Compound & Space group & System & Method & Remark & Surface energy per unit area [J/m^2] & lab value \\
\hline
SrSnP(100) & P4/nmm & film thickness 8.6 Å & PW91 & doubtful: it includes the strain energy of another functional's geometry & 0.7 & - \\
Sr2TiSnO6 & I4/m & (100) surface, 8.4 Å film & PBEsol & - & 1.1 & - \\
AlAs(110) & - & film thickness 10.1 Å & PBEsol & doubtful: it includes the strain energy of another functional's geometry & 0.8 & - \\
Ga2AsSb & P3m1 & (11-20) surface, 10.6 Å film & PBE+D3(BJ) & doubtful: it includes the strain energy of another functional's geometry & 0.6 & - \\
rutile MoO2 & P42/mnm & (001) surface, 7.9 Å film & MACE-MPA-0 (machine-learned potential) & - & 1.8 & - \\
Li4SSe & R-3m & (11-20) surface, 4.2 Å film & LDA & doubtful: it includes the strain energy of another functional's geometry & 0.5 & - \\
rutile TiO2 & P42/mnm & (100) surface, 6.9 Å film & r2SCAN & - & 1.1 & TiO2 (rutile, P42/mnm): mean surface energy 2.2 J/m² (calorimetry) \\
TaNbP2(100) & Imm2 & film thickness 5.0 Å & r2SCAN & doubtful: it includes the strain energy of another functional's geometry & 2.9 & - \\
TaNbAl6(010) & C2/m & film thickness 3.9 Å & PBE & - & 2.0 & - \\
WCoSi(100) & Pnma & film thickness 9.0 Å & PBEsol & - & 3.6 & - \\
α-LiAlO2(11-20) & - & film thickness 14.0 Å & r2SCAN & - & 2.3 & - \\
CuCrS2(11-20) & R3m & film thickness 6.9 Å & PBEsol & - & 0.8 & - \\